crystal, space group, case, method, remark, result
an extra Ru atom in amorphous SiOₓ with x = 1.5, -, Fermi level at mid-gap, r2SCAN, not checked against measurements; the glass is a bond-switching model, stable charge state q 0.00 e
Si, Fd-3m, "interstitial Zn at the 30° Shockley partial, Burgers vector 1/6⟨112⟩, line along ⟨110⟩, glide plane (111), core structure: glide set, with its core atoms paired along the line, one defect per 15.4 Å of line", HSE06 on r2SCAN geometries, not checked against measurements, "thermodynamically stable defect charge state at the core, midgap Fermi level 0.00 e; lowest-formation-energy charge state in the bulk crystal, EF at midgap 1 e; (+1/0) transition level above the bulk valence band maximum for the defect at the dislocation core 0.27 eV; +2/+1 charge-state transition energy in the bulk crystal, away from the dislocation, referenced to the bulk valence band edge 0.34 eV; +1/0 charge-state transition energy in the bulk crystal, away from the dislocation, referenced to the bulk valence band edge 0.74 eV"